Calculated properties

Calculations on gaseous GaF(CH3)2 with ωB97M-V//r2SCAN+rVV10 (remark: only r2SCAN+rVV10 has a lab check's verdict) yield an E$_{dim}$ per dimer (negative = bound) of -1.71 eV.
With ωB97M-V//r2SCAN+rVV10, we obtain for gaseous InF(OCH3)2 (remark: only r2SCAN+rVV10 has a lab check's verdict) an E$_{dim}$ per dimer (negative = bound) of -2.45 eV.